Formula & Space group & Method & Result \\
\hline
In3Rh9Si2Y3 & P-62m, no. 189 & DFT (r2SCAN) & Im ε_inter at ħω = 3 eV 11; Im ε_inter at ħω = 5 eV 9.1 \\
AsAu & P42/mmc, no. 131 & DFT (r2SCAN) & Im ε_inter at ħω = 3 eV 12; Im ε_inter at ħω = 5 eV 7.2 \\
InN2SnTi4 & P-6m2, no. 187 & DFT (r2SCAN) & Im ε_inter at ħω = 0.5 eV 76; Im ε_inter at ħω = 0.75 eV 42; Im ε_inter at ħω = 1 eV 30; Im ε_inter at ħω = 1.25 eV 22; Im ε_inter at ħω = 1.5 eV 19; Im ε_inter at ħω = 2 eV 23 \\
Ag4Al7Ga & P-3m1, no. 164 & DFT (r2SCAN) & Im ε_inter at ħω = 3 eV 14; Im ε_inter at ħω = 5 eV 2.5 \\
AlAu4Ba2Ga3 & P-4m2, no. 115 & DFT (r2SCAN) & Im ε_inter at ħω = 0.5 eV 64; Im ε_inter at ħω = 0.75 eV 39; Im ε_inter at ħω = 1 eV 30; Im ε_inter at ħω = 1.25 eV 29; Im ε_inter at ħω = 1.5 eV 23; Im ε_inter at ħω = 2 eV 22 \\
Ca3Mg5 & Cmmm, no. 65 & DFT (r2SCAN) & Im ε_inter at ħω = 3 eV 4.8; Im ε_inter at ħω = 5 eV 2.1 \\
Ga2HfIr3 & P4/mmm, no. 123 & DFT (r2SCAN) & Im ε_inter at ħω = 3 eV 13; Im ε_inter at ħω = 5 eV 11 \\
BaY2AgAu2In3 & Amm2 & DFT (r2SCAN) & Im ε_inter at ħω = 0.5 eV 48; Im ε_inter at ħω = 0.75 eV 44; Im ε_inter at ħω = 1 eV 47; Im ε_inter at ħω = 1.25 eV 32; Im ε_inter at ħω = 1.5 eV 29; Im ε_inter at ħω = 2 eV 19 \\
Mg5Pt & Cmcm, no. 63 & DFT (r2SCAN) & Im ε_inter at ħω = 0.5 eV 118; Im ε_inter at ħω = 0.75 eV 78; Im ε_inter at ħω = 1 eV 51; Im ε_inter at ħω = 1.25 eV 33; Im ε_inter at ħω = 1.5 eV 23; Im ε_inter at ħω = 2 eV 11 \\
As4Cu3PtSr2 & P-4m2, no. 115 & DFT (r2SCAN) & Im ε_inter at ħω = 0.5 eV 68; Im ε_inter at ħω = 0.75 eV 48; Im ε_inter at ħω = 1 eV 30; Im ε_inter at ħω = 1.25 eV 11; Im ε_inter at ħω = 1.5 eV 6.0; Im ε_inter at ħω = 2 eV 5.9 \\
GaSr2Zn4 & P21/m, no. 11 & DFT (r2SCAN) & Im ε_inter at ħω = 0.5 eV 81; Im ε_inter at ħω = 0.75 eV 66; Im ε_inter at ħω = 1 eV 44; Im ε_inter at ħω = 1.25 eV 31; Im ε_inter at ħω = 1.5 eV 22; Im ε_inter at ħω = 2 eV 18 \\
Au4InLa2Zn3 & P-4m2, no. 115 & DFT (r2SCAN) & Im ε_inter at ħω = 0.5 eV 103; Im ε_inter at ħω = 0.75 eV 62; Im ε_inter at ħω = 1 eV 41; Im ε_inter at ħω = 1.25 eV 24; Im ε_inter at ħω = 1.5 eV 23; Im ε_inter at ħω = 2 eV 12 \\
BaSrCa2In2 & P-3m1 & DFT (r2SCAN) & Im ε_inter at ħω = 0.5 eV 51; Im ε_inter at ħω = 0.75 eV 25; Im ε_inter at ħω = 1 eV 19; Im ε_inter at ħω = 1.25 eV 16; Im ε_inter at ħω = 1.5 eV 17; Im ε_inter at ħω = 2 eV 14 \\
Pd2AuIn2 & Cmc21 & DFT (r2SCAN) & Im ε_inter at ħω = 3 eV 9.7; Im ε_inter at ħω = 5 eV 5.9 \\
BaCa2Pt2 & I4/mmm, no. 139 & DFT (r2SCAN) & Im ε_inter at ħω = 3 eV 7.3; Im ε_inter at ħω = 5 eV 4.8 \\
AuMgSc2 & P4/mmm, no. 123 & DFT (r2SCAN) & Im ε_inter at ħω = 3 eV 8.6; Im ε_inter at ħω = 5 eV 8.0 \\
La8P3Se5 & R-3m, no. 166 & r²SCAN+rVV10 & Im ε_inter at ħω = 3 eV 4.5; Im ε_inter at ħω = 5 eV 7.1 \\
Nb2TaW & P4/mmm, no. 123 & DFT (r2SCAN) & Im ε_inter at ħω = 0.5 eV 22; Im ε_inter at ħω = 0.75 eV 27; Im ε_inter at ħω = 1 eV 15; Im ε_inter at ħω = 1.25 eV 13; Im ε_inter at ħω = 1.5 eV 14; Im ε_inter at ħω = 2 eV 20 \\
Ge2NiRhSr2 & Ibam, no. 72 & r²SCAN+rVV10 & Im ε_inter at ħω = 0.5 eV 31; Im ε_inter at ħω = 0.75 eV 30; Im ε_inter at ħω = 1 eV 29; Im ε_inter at ħω = 1.25 eV 21; Im ε_inter at ħω = 1.5 eV 17; Im ε_inter at ħω = 2 eV 11 \\
Ni4SrZn8 & I4/mmm, no. 139 & DFT (r2SCAN) & Im ε_inter at ħω = 3 eV 16; Im ε_inter at ħω = 5 eV 4.7 \\
Al11MgRh & C2/m, no. 12 & DFT (r2SCAN) & Im ε_inter at ħω = 0.5 eV 204; Im ε_inter at ħω = 0.75 eV 122; Im ε_inter at ħω = 1 eV 84; Im ε_inter at ħω = 1.25 eV 57; Im ε_inter at ħω = 1.5 eV 43; Im ε_inter at ħω = 2 eV 31 \\
Mg5N8Nb3 & R-3m, no. 166 & DFT (r2SCAN) & Im ε_inter at ħω = 0.5 eV 3.4; Im ε_inter at ħω = 0.75 eV 1.4; Im ε_inter at ħω = 1 eV 0.41; Im ε_inter at ħω = 1.25 eV 0.91; Im ε_inter at ħω = 1.5 eV 0.78; Im ε_inter at ħω = 2 eV 2.1 \\
GeLa4SbSe2 & P2/m, no. 10 & r²SCAN+rVV10 & Im ε_inter at ħω = 0.5 eV 2.1; Im ε_inter at ħω = 0.75 eV 1.0; Im ε_inter at ħω = 1 eV 3.1; Im ε_inter at ħω = 1.25 eV 6.6; Im ε_inter at ħω = 1.5 eV 8.1; Im ε_inter at ħω = 2 eV 6.4 \\
Hf6NbAl5 & Cmmm & DFT (r2SCAN) & Im ε_inter at ħω = 3 eV 16; Im ε_inter at ħω = 5 eV 9.2 \\